First-principles data

- LaAg3AuSi2 [No. 38]: PBEsol theoretical density 9.229 g/cm³, nearest-neighbor distance averaged over all atoms 2.585 Å, cell parameter a 4.241 Å, unit-cell edge length b 4.284 Å, unit cell dimension c 14.18 Å, average distance from the Au site to its 2 nearest neighbors 2.493 Å
- Y6Rh2Al5ZnGe4 [No. 38]: r2SCAN theoretical density 5.774 g/cm³, nearest-neighbor distance averaged over all atoms 2.737 Å, cell parameter a 8.463 Å, unit-cell edge length b 11.99 Å, unit cell dimension c 6.973 Å, average distance from the Zn site to its 12 nearest neighbors 2.991 Å
- SnMg7S6Se2 [No. 156]: HSE06 theoretical density 2.688 g/cm³, nearest-neighbor distance averaged over all atoms 2.490 Å, cell parameter a 4.079 Å, unit cell dimension c 27.41 Å, average distance from the Sn site to its 4 nearest neighbors 2.798 Å
- PdGeTe3 [No. 12]: r²SCAN+rVV10 theoretical density 6.164 g/cm³, nearest-neighbor distance averaged over all atoms 2.608 Å, cell parameter a 15.90 Å, unit-cell edge length b 3.945 Å, lattice angle β of the conventional cell 104.5 deg, mean first-shell distance ⟨R⟩ for the Te site 2.617 Å
- AuNi8CuSn2 [No. 156]: r2SCAN theoretical density 10.62 g/cm³, nearest-neighbor distance averaged over all atoms 2.512 Å, cell parameter a 4.142 Å, unit cell dimension c 10.18 Å, average distance from the Au site to its 8 nearest neighbors 2.535 Å
- Ti2VAu [No. 40]: r2SCAN theoretical density 9.144 g/cm³, nearest-neighbor distance averaged over all atoms 2.562 Å, cell parameter a 5.008 Å, unit-cell edge length b 7.074 Å, unit cell dimension c 7.046 Å, minimum pair distance r_min around Au sites 2.771 Å
- ZrRuMnAl [No. 216]: PBEsol theoretical density 7.715 g/cm³, nearest-neighbor distance averaged over all atoms 2.676 Å, cell parameter a 6.180 Å, average distance from the Mn site to its 8 nearest neighbors 2.676 Å
- IrTe6Cl3 [No. 167]: r²SCAN+rVV10 theoretical density 6.053 g/cm³, nearest-neighbor distance averaged over all atoms 2.714 Å, cell parameter a 14.41 Å, unit cell dimension c 9.734 Å, average distance from the Cl site to its 2 nearest neighbors 2.810 Å
- La2SbSe [No. 123]: PBEsol theoretical density 6.491 g/cm³, nearest-neighbor distance averaged over all atoms 3.127 Å
- Sc3Ru2Zn4 [No. 12]: r2SCAN theoretical density 6.666 g/cm³, nearest-neighbor distance averaged over all atoms 2.587 Å, cell parameter a 9.711 Å, unit-cell edge length b 4.090 Å, unit cell dimension c 8.626 Å, lattice angle β of the conventional cell 119.5 deg
- CdBeSeTe [R3m]: r2SCAN theoretical density 5.291 g/cm³, nearest-neighbor distance averaged over all atoms 2.472 Å, cell parameter a 4.116 Å, unit cell dimension c 21.04 Å, average distance from the Be site to its 4 nearest neighbors 2.444 Å
- ordered Sn0.5Ge1.5Pb3 [No. 160]: r2SCAN theoretical density 7.443 g/cm³, nearest-neighbor distance averaged over all atoms 2.785 Å, cell parameter a 4.592 Å, unit cell dimension c 57.91 Å, average distance from the Pb site to its 4 nearest neighbors 2.913 Å
- Nb4ZrC4 [No. 87]: r2SCAN theoretical density 7.346 g/cm³, nearest-neighbor distance averaged over all atoms 2.130 Å, cell parameter a 7.191 Å, unit cell dimension c 4.466 Å, average distance from the Nb site to its 5 nearest neighbors 2.225 Å
- MgPtGa [P-6m2]: r2SCAN theoretical density 9.828 g/cm³, nearest-neighbor distance averaged over all atoms 2.647 Å, cell parameter a 4.348 Å, unit cell dimension c 2.983 Å, minimum pair distance r_min around Pt sites 2.511 Å
- Cu3In2Ag [No. 38]: r2SCAN theoretical density 9.203 g/cm³, nearest-neighbor distance averaged over all atoms 2.673 Å, cell parameter a 4.601 Å, unit-cell edge length b 4.627 Å, unit cell dimension c 8.952 Å, average distance from the Ag site to its 8 nearest neighbors 2.735 Å
- SrNiYTaO6 [No. 216]: HSE06 theoretical density 6.983 g/cm³, nearest-neighbor distance averaged over all atoms 2.119 Å, cell parameter a 7.869 Å, average distance from the Ni site to its 6 nearest neighbors 1.985 Å